Simulation summary

Task: estimate the CCSD(T)//PBE0-D3(BJ) result for the gas-phase reaction La(NMe2)3 → La(NMe2)2 + NMe2 (remark: not checked against measurements).
Answer: bond dissociation enthalpy (BDE) at 298 K 330.6 kJ/mol

Task: estimate the r2SCAN-D4//PBE0-D3(BJ) result for the gas-phase reaction Si2Cl6 → Si(SiCl3)Cl2 + Cl.
Answer: bond dissociation enthalpy (BDE) at 298 K 436.2 kJ/mol

Q: What does r2SCAN-D4//PBE0-D3(BJ) give for the gas-phase reaction HfCl3(SMe) → HfCl3 + SMe (remark: not checked against measurements)?
A: The bond dissociation enthalpy (BDE) at 298 K is 363.9 kJ/mol.

Q: What does CCSD(T)//PBE0-D3(BJ) give for the gas-phase reaction ZnCl2(NMe3) → ZnCl2 + NMe3 (remark: not checked against measurements)?
A: The bond dissociation enthalpy (BDE) at 298 K is 116.5 kJ/mol.

Task: estimate the ωB97M(2)//PBE0-D3(BJ) result for the gas-phase reaction InMe2(NH2) → InMe2 + NH2 (remark: not checked against measurements).
Answer: bond dissociation enthalpy (BDE) at 298 K 327.9 kJ/mol

Task: estimate the CCSD(T)//PBE0-D3(BJ) result for the gas-phase reaction Ir(MeCp)(cod) → Ir(MeCp) + cod (cod: 1,5-cyclooctadiene) (remark: not checked against measurements).
Answer: bond dissociation enthalpy (BDE) at 298 K 509.3 kJ/mol

Task: estimate the r2SCAN-D4//PBE0-D3(BJ) result for the gas-phase reaction GeCl2(PMe3) → GeCl2 + PMe3 (remark: not checked against measurements).
Answer: bond dissociation enthalpy (BDE) at 298 K 116.3 kJ/mol

Q: What does ωB97M(2)//PBE0-D3(BJ) give for the gas-phase reaction ScCl3(NCMe) → ScCl3 + MeCN (NCMe: acetonitrile) (remark: not checked against measurements)?
A: The bond dissociation enthalpy (BDE) at 298 K is 135.4 kJ/mol.

Task: estimate the CCSD(T)//PBE0-D3(BJ) result for the gas-phase reaction Ti(NCO)(NMe2)3 → Ti(NMe2)3 + NCO (remark: not checked against measurements).
Answer: bond dissociation enthalpy (BDE) at 298 K 497.5 kJ/mol

Q: What does ωB97M(2)//PBE0-D3(BJ) give for the gas-phase reaction Co(acac)(C4H6) → Co(C4H6) + acac (C4H6: butadiene, acac: acetylacetonato) (remark: not checked against measurements; a ground state's spin is unsure)?
A: The bond dissociation enthalpy (BDE) at 298 K is 456.1 kJ/mol.

Q: What does PBE0-D3(BJ) give for the gas-phase reaction NbOBr3 → NbOBr2 + Br (remark: not checked against measurements)?
A: The bond dissociation enthalpy (BDE) at 298 K is 369.2 kJ/mol and the reaction entropy at 298 K and 1 bar is 151 J/(mol K).

Q: What does ωB97M-V//PBE0-D3(BJ) give for the gas-phase reaction Ru(CO)4(SMe2) → Ru(CO)4 + Me2S (remark: this method missed its lab check)?
A: The bond dissociation enthalpy (BDE) at 298 K is 105.8 kJ/mol, the Gibbs free energy change of the reaction at 298 K and 1 bar is 55 kJ/mol, the Gibbs free energy change of the reaction at 500 K and 1 bar is 18 kJ/mol and the Gibbs free energy change of the reaction at 700 K and 1 bar is -18 kJ/mol.

Q: What does r2SCAN-D4//PBE0-D3(BJ) give for the gas-phase reaction NbI3 → NbI2 + I (remark: not checked against measurements)?
A: The bond dissociation enthalpy (BDE) at 298 K is 288.8 kJ/mol.

Q: What does ωB97M-V//PBE0-D3(BJ) give for the gas-phase reaction SeH(NEt2) → SeH + NEt2 (remark: not checked against measurements)?
A: The bond dissociation enthalpy (BDE) at 298 K is 193.0 kJ/mol, the Gibbs free energy change of the reaction at 298 K and 1 bar is 144 kJ/mol, the Gibbs free energy change of the reaction at 500 K and 1 bar is 111 kJ/mol and the Gibbs free energy change of the reaction at 700 K and 1 bar is 79 kJ/mol.

Task: estimate the CCSD(T)//PBE0-D3(BJ) result for the gas-phase reaction HfCl3(NH2) → HfCl2(NH2) + Cl (remark: not checked against measurements).
Answer: bond dissociation enthalpy (BDE) at 298 K 504.6 kJ/mol

Task: estimate the CCSD(T)//PBE0-D3(BJ) result for the gas-phase reaction Li(OMe) → Li + OMe (remark: not checked against measurements).
Answer: bond dissociation enthalpy (BDE) at 298 K 378.0 kJ/mol

Task: estimate the ωB97M(2)//PBE0-D3(BJ) result for the gas-phase reaction AlMe2F → AlMe2 + F (remark: not checked against measurements).
Answer: bond dissociation enthalpy (BDE) at 298 K 668.8 kJ/mol

Task: estimate the PBE0-D3(BJ) result for the gas-phase reaction SiH3(NHEt) → SiH3 + NHEt (remark: not checked against measurements).
Answer: bond dissociation enthalpy (BDE) at 298 K 380.4 kJ/mol and reaction entropy at 298 K and 1 bar 160 J/(mol K)

Task: estimate the r2SCAN-D4//PBE0-D3(BJ) result for the gas-phase reaction BiH2(tBu) → BiH2 + tBu (remark: not checked against measurements).
Answer: bond dissociation enthalpy (BDE) at 298 K 147.8 kJ/mol

Q: What does PBE0-D3(BJ) give for the gas-phase reaction Ta(OH)5 → Ta(OH)4 + OH (remark: not checked against measurements)?
A: The bond dissociation enthalpy (BDE) at 298 K is 456.5 kJ/mol and the reaction entropy at 298 K and 1 bar is 164 J/(mol K).

Q: What does ωB97M-V//PBE0-D3(BJ) give for the gas-phase reaction Ca(OH)2 → Ca(OH) + OH (remark: not checked against measurements)?
A: The bond dissociation enthalpy (BDE) at 298 K is 460.7 kJ/mol, the Gibbs free energy change of the reaction at 298 K and 1 bar is 420 kJ/mol, the Gibbs free energy change of the reaction at 500 K and 1 bar is 390 kJ/mol and the Gibbs free energy change of the reaction at 700 K and 1 bar is 360 kJ/mol.

Q: What does r2SCAN-D4//PBE0-D3(BJ) give for the gas-phase reaction Al(SH)3 → Al(SH)2 + SH (remark: not checked against measurements)?
A: The bond dissociation enthalpy (BDE) at 298 K is 373.6 kJ/mol.

Q: What does ωB97M-V//PBE0-D3(BJ) give for the gas-phase reaction BeEt2 → BeEt + Et (remark: not checked against measurements)?
A: The bond dissociation enthalpy (BDE) at 298 K is 373.4 kJ/mol, the Gibbs free energy change of the reaction at 298 K and 1 bar is 321 kJ/mol, the Gibbs free energy change of the reaction at 500 K and 1 bar is 284 kJ/mol and the Gibbs free energy change of the reaction at 700 K and 1 bar is 247 kJ/mol.

Task: estimate the CCSD(T)//PBE0-D3(BJ) result for the gas-phase reaction SbEt3 → SbEt2 + Et.
Answer: bond dissociation enthalpy (BDE) at 298 K 237.2 kJ/mol